Computed values

1. Pd3Co3Si2Ge [Pm, No. 6], applied [001]–[010] shear of +2.25%: DFT (PBEsol) density of states N(E) averaged over approximately E_F ± 0.2 eV 0.800 states/eV per atom, spin polarization near the Fermi level -44.93 %, maximum spin magnetic moment on a single atom 1.053 μ_B, total energy per atom referenced to zero strain 1.629 meV atom⁻¹, shear stress σ_s 1.808 GPa
2. YCu2Lu intermetallic [Fm-3m, No. 225]: DFT (PBEsol) density of states N(E) averaged over approximately E_F ± 0.2 eV 0.523 states/eV per atom, mean magnitude of the group velocity on the Fermi surface 5.354 10⁵ m/s, Hill-averaged shear modulus G_H 40.85 GPa, Young's modulus E in the Hill approximation 105.3 GPa, elastic stiffness c11 133.1 GPa, elastic stiffness c12 57.89 GPa
3. TiNbAl4 intermetallic [Amm2, No. 38]: PW91 density of states N(E) averaged over approximately E_F ± 0.2 eV 0.640 states/eV per atom
4. tantalum selenide TaSe2, sheet: DFT (r2SCAN) density of states N(E) averaged over approximately E_F ± 0.2 eV 0.570 states/eV per atom, average in-plane Young's modulus Y_2D 82.09 N/m
5. Ag2AuAl intermetallic [P3m1, No. 156], pressurized to 2.5 GPa: BLYP density of states N(E) averaged over approximately E_F ± 0.2 eV 0.218 states/eV per atom
6. TiNb2CN2 [P-3m1]: DFT (r2SCAN) density of states N(E) averaged over approximately E_F ± 0.2 eV 0.427 states/eV per atom
7. ZrSnS2Se2 [Cm]: DFT-LDA density of states N(E) averaged over approximately E_F ± 0.2 eV 0.215 states/eV per atom
8. CuGe2TiO5 [P3m1], on the lattice of CuGe2SnO5: rev-vdW-DF2 density of states N(E) averaged over approximately E_F ± 0.2 eV 0.397 states/eV per atom
9. WReSe4 [Cm], -0.8% biaxial strain in the (100) plane: PBE+D3(BJ) density of states N(E) averaged over approximately E_F ± 0.2 eV 0.370 states/eV per atom, total energy per atom referenced to zero strain 1.367 meV atom⁻¹, direction-averaged in-plane stress σ_ip (positive for tension) -1.419 GPa
10. ordered Hf0.25Zr0.75 [P6_3/mmc, No. 194], +1.6% (0001) biaxial strain, out-of-plane dimension fixed: DFT (PBEsol) density of states N(E) averaged over approximately E_F ± 0.2 eV 0.938 states/eV per atom, direction-averaged in-plane stress σ_ip (positive for tension) 3.475 GPa
11. HfGa8 intermetallic [I4/mmm, No. 139]: DFT (r2SCAN) density of states N(E) averaged over approximately E_F ± 0.2 eV 0.475 states/eV per atom
12. MnVAsP [P3m1, No. 156], pressurized to 1.5 GPa: DFT (PBEsol) density of states N(E) averaged over approximately E_F ± 0.2 eV 0.701 states/eV per atom, mean magnitude of the group velocity on the Fermi surface 2.292 10⁵ m/s, spin polarization near the Fermi level 1.42 %, maximum spin magnetic moment on a single atom 1.756 μ_B
13. GeSiCSn [Pmm2]: DFT (PBE) density of states N(E) averaged over approximately E_F ± 0.2 eV 0.369 states/eV per atom, mean magnitude of the group velocity on the Fermi surface 7.178 10⁵ m/s
14. Mo3Fe3Sn2 [Amm2], +2.4% uniaxial strain along [001], other dimensions held: DFT (PBE) density of states N(E) averaged over approximately E_F ± 0.2 eV 0.605 states/eV per atom, spin polarization near the Fermi level 7.64 %, maximum spin magnetic moment on a single atom 2.513 μ_B
15. purple gold (AuAl2), -0.5% strain applied along the [111] axis: LAK density of states N(E) averaged over approximately E_F ± 0.2 eV 0.294 states/eV per atom, mean magnitude of the group velocity on the Fermi surface 11.27 10⁵ m/s, total energy per atom referenced to zero strain 0.228 meV atom⁻¹, uniaxial tensile stress (negative in compression) -0.774 GPa
16. SiTe3O [Cm, No. 8]: DFT (PBE) density of states N(E) averaged over approximately E_F ± 0.2 eV 0.315 states/eV per atom
17. MnCu3 [Cmmm]: DFT-LDA (remark: not the ground state) density of states N(E) averaged over approximately E_F ± 0.2 eV 0.512 states/eV per atom, mean magnitude of the group velocity on the Fermi surface 3.962 10⁵ m/s, spin polarization near the Fermi level -27.55 %, maximum spin magnetic moment on a single atom 3.093 μ_B
18. iron nickel boride Fe3NiB2 [Fmm2, No. 42]: DFT (PBEsol) density of states N(E) averaged over approximately E_F ± 0.2 eV 0.747 states/eV per atom, spin polarization near the Fermi level -17.66 %, maximum spin magnetic moment on a single atom 1.968 μ_B
19. CuAl3 intermetallic [C2/m, No. 12]: DFT (r2SCAN) density of states N(E) averaged over approximately E_F ± 0.2 eV 0.332 states/eV per atom
20. copper tin oxide CuSnO2 [P4mm, No. 99]: PBE+D3(BJ) density of states N(E) averaged over approximately E_F ± 0.2 eV 0.440 states/eV per atom, mean magnitude of the group velocity on the Fermi surface 3.328 10⁵ m/s
21. chromium lead phosphide Cr3PbP [P-42_1m, No. 113], at the lattice parameters of Cr3SnP: DFT (PBEsol) (remark: doubtful) density of states N(E) averaged over approximately E_F ± 0.2 eV 0.641 states/eV per atom, spin polarization near the Fermi level 35.32 %, maximum spin magnetic moment on a single atom 2.212 μ_B
22. ordered CoGe0.4Si0.6 [P4/mmm, No. 123]: DFT (r2SCAN) density of states N(E) averaged over approximately E_F ± 0.2 eV 0.306 states/eV per atom, spin polarization near the Fermi level -10.78 %, maximum spin magnetic moment on a single atom 0.916 μ_B
23. Mn5FeSn2 intermetallic [Amm2, No. 38], +2.4% isotropic strain within the (010) plane: rev-vdW-DF2 density of states N(E) averaged over approximately E_F ± 0.2 eV 0.949 states/eV per atom, spin polarization near the Fermi level 9.30 %, maximum spin magnetic moment on a single atom 1.841 μ_B
24. GeBiGaTe4, sheet: rev-vdW-DF2 density of states N(E) averaged over approximately E_F ± 0.2 eV 0.360 states/eV per atom
25. sodium bismuth hydride NaBiH6 [R-3, No. 148], +0.75% isotropic strain within the (0001) plane: DFT (PBE) (remark: doubtful) density of states N(E) averaged over approximately E_F ± 0.2 eV 0.061 states/eV per atom
26. B20 NiSi: RPBE density of states N(E) averaged over approximately E_F ± 0.2 eV 0.359 states/eV per atom
27. lanthanum lead germanide LaPbGe [P-6m2, No. 187]: DFT (PBE) density of states N(E) averaged over approximately E_F ± 0.2 eV 0.618 states/eV per atom, mean magnitude of the group velocity on the Fermi surface 5.267 10⁵ m/s
28. Si3C [P-4m2, No. 115], +3.6% isotropic strain within the (001) plane: DFT-LDA density of states N(E) averaged over approximately E_F ± 0.2 eV 0.084 states/eV per atom, direction-averaged in-plane stress σ_ip (positive for tension) 7.442 GPa
29. SrTaP2Cl [Ima2, No. 46]: DFT (r2SCAN) density of states N(E) averaged over approximately E_F ± 0.2 eV 0.170 states/eV per atom
30. AlLi intermetallic [P-6m2, No. 187]: DFT (PBE) density of states N(E) averaged over approximately E_F ± 0.2 eV 0.273 states/eV per atom, mean magnitude of the group velocity on the Fermi surface 9.582 10⁵ m/s
31. MgIn2GeO6 [P4/mmm]: revPBE density of states N(E) averaged over approximately E_F ± 0.2 eV 0.249 states/eV per atom
32. ScNi2 intermetallic [Fd-3m, No. 227]: DFT (r2SCAN) density of states N(E) averaged over approximately E_F ± 0.2 eV 0.678 states/eV per atom